DFT results

Task: estimate the MACE-MPA-0 (machine-learned potential) result for the cesium platinum oxide Cs4PtO4 [C2/m].
Answer: lowest zone-center optical phonon frequency (negative if imaginary) 53.44 cm-1

Task: estimate the DFT (PBEsol) result for the (001) surface of TaV2Si6 [C222] (12.8 Å film).
Answer: surface energy per unit area 2.4 J m⁻²